1. Co5Ga6 (space group Immm): r2SCAN G 79 GPa, modulus of elasticity in tension 202 GPa
2. Sn3SbTe2 (space group Pnma): r2SCAN+rVV10 G 25 GPa, modulus of elasticity in tension 63 GPa
3. FePd2Pt2 (space group I4/mmm): r2SCAN G 73 GPa, modulus of elasticity in tension 196 GPa
4. AuBe2 (space group Fd-3m): r2SCAN+rVV10 G 87 GPa, modulus of elasticity in tension 221 GPa
5. AlHF2 (space group C2/c): r2SCAN+rVV10 G 59 GPa, modulus of elasticity in tension 125 GPa
6. CuTi16Sn3O40 (space group P1): r2SCAN G 103 GPa, modulus of elasticity in tension 265 GPa
7. Zr5CrSb2 (space group I4/mcm): PBEsol G 52 GPa, modulus of elasticity in tension 136 GPa
8. TaIr (space group Pmma): r2SCAN G 95 GPa, modulus of elasticity in tension 256 GPa
9. Mg2IrCu3 (space group R-3m): r2SCAN G 52 GPa, modulus of elasticity in tension 138 GPa
10. Ni4Cu5 (space group I4/mmm): r2SCAN G 73 GPa, modulus of elasticity in tension 193 GPa
11. NaYZn17 (space group R3m): r2SCAN G 46 GPa, modulus of elasticity in tension 118 GPa
12. ordered Ga0.875Al0.125N (space group P3m1): r2SCAN+rVV10 G 116 GPa, modulus of elasticity in tension 291 GPa